First-principles data

We ran r2SCAN on interstitial H near the Al<sub>2</sub>O<sub>3</sub>/Si(001) interface (7.9 Å into the Si from interface 2, the lower (001) face of Si against Al2O3, bonded to 2 Si at charge +1, bonded to 1 Si at charge -1) (remark: one site in one model; a metastable level in HSE06; the same calculation in HSE06 missed its lab check) and found that its defect level (+1/0) above E<sub>V</sub> of silicon is 0.52 eV and its defect level (0/-1) above E<sub>V</sub> of silicon is 0.56 eV. When V_O close to the interface in SiO<sub>2</sub>/Si(001) model 3 (2.7 Å into the amorphous SiO2 from interface 1, at a site bonded to 2 Si) is calculated with TASK (remark: one site in one model; one charge is only metastable; the same calculation in HSE06 missed its lab check), the defect level (+1/0) above E<sub>V</sub> of silicon is -3.76 eV. We ran HSE06 on nitrogen vacancy near the Si<sub>4</sub>O<sub>5</sub>N<sub>2</sub>/Si(001) interface (0.4 Å into the amorphous Si4O5N2 from interface 1, at a site bonded to 3 Si) (remark: one site in one model; the defect moves or rebonds away from this site; this method missed its lab check) and found that its defect level (+1/0) above E<sub>V</sub> of silicon is 1.03 eV, its separation of the Si conduction-band bottom from the +1/0 charge-state transition level, E<sub>CBM</sub> − ε is 0.09 eV, its (+1/0) charge transition level above the a-Si<sub>4</sub>O<sub>5</sub>N<sub>2</sub> VBM is 3.51 eV and its E<sub>CBM</sub>(a-Si<sub>4</sub>O<sub>5</sub>N<sub>2</sub>) − ε(+1/0) is 2.49 eV. We ran HSE06 on dangling bond on a silicon atom with two Si and one O nearest neighbors, in the vicinity of the interface of the Si(001)/SiO<sub>2</sub>/Hf<sub>0.5</sub>Zr<sub>0.5</sub>O<sub>2</sub> stack (0.5 Å into the Si from interface 4, the lower (001) face of Si against SiO2) (remark: one site in one model; this method failed its lab check) and found that its defect level (0/-1) above E<sub>V</sub> of silicon is 1.10 eV, its separation of the Si conduction-band bottom from the 0/-1 charge-state transition level, E<sub>CBM</sub> − ε is 0.03 eV, its (0/-1) charge transition level above the a-Hf<sub>0.5</sub>Zr<sub>0.5</sub>O<sub>2</sub> VBM is 4.39 eV, its E<sub>CBM</sub>(a-Hf<sub>0.5</sub>Zr<sub>0.5</sub>O<sub>2</sub>) − ε(0/-1) is 0.92 eV, its (0/-1) charge transition level above the a-SiO<sub>2</sub> VBM is 4.87 eV and its E<sub>CBM</sub>(a-SiO<sub>2</sub>) − ε(0/-1) is 2.60 eV. We ran r2SCAN on interstitial H near the interface of HfO2/SiO2 on Si(001) (6.5 Å into the Si from interface 1, the upper (001) face of Si against SiO2, bonded to 2 Si at charge +1, bonded to 1 Si at charge -1) (remark: one site in one model; a metastable level in HSE06; its depth differs with its charge; the same calculation in HSE06 missed its lab check) and found that its defect level (+1/0) above E<sub>V</sub> of silicon is 0.60 eV. When nitrogen vacancy near the Si<sub>2</sub>N<sub>2</sub>O/Si(001) interface (2.6 Å into the amorphous Si2N2O from interface 2, at a site bonded to 3 Si) is calculated with HSE06 (remark: one site in one model; the defect moves or rebonds away from this site; a lower state of another sort isn't counted; this method missed its lab check), the defect level (+1/0) above E<sub>V</sub> of silicon is 0.91 eV, the separation of the Si conduction-band bottom from the +1/0 charge-state transition level, E<sub>CBM</sub> − ε is 0.21 eV, the (+1/0) charge transition level above the a-Si<sub>2</sub>N<sub>2</sub>O VBM is 2.60 eV and the E<sub>CBM</sub>(a-Si<sub>2</sub>N<sub>2</sub>O) − ε(+1/0) is 2.41 eV. When a Si vacancy near the interface of Si3N4 on Si(001) (1.1 Å into the Si from interface 2, at a site bonded to 2 N + 2 Si) is calculated with TASK (remark: one site in one model; a metastable level in HSE06; includes a wider rearrangement of the stack; the same calculation in HSE06 missed its lab check), the defect level (0/-1) above E<sub>V</sub> of silicon is 0.23 eV. When a Si dangling bond (three Si back bonds) near the interface of ZrO<sub>2</sub>/SiO<sub>2</sub>/Si(001) (0.6 Å into the Si from interface 1, the upper (001) face of Si against SiO2) is calculated with HSE06 (remark: one site in one model; this method failed its lab check), the defect level (+1/0) above E<sub>V</sub> of silicon is 0.00 eV, the separation of the Si conduction-band bottom from the +1/0 charge-state transition level, E<sub>CBM</sub> − ε is 1.13 eV, the (+1/0) charge transition level above the a-SiO<sub>2</sub> VBM is 3.96 eV, the E<sub>CBM</sub>(a-SiO<sub>2</sub>) − ε(+1/0) is 3.51 eV, the (+1/0) charge transition level above the a-ZrO<sub>2</sub> VBM is 3.09 eV and the E<sub>CBM</sub>(a-ZrO<sub>2</sub>) − ε(+1/0) is 1.97 eV. We ran r2SCAN on a Si dangling bond (backed by two Si and one O) with P in place of the Si near the interface of HfO2 on Si(001) (0.5 Å into the Si from interface 1, the upper (001) face of Si against HfO2) (remark: one site in one model; the same calculation in HSE06 missed its lab check) and found that its defect level (0/-2) above E<sub>V</sub> of silicon is 0.68 eV.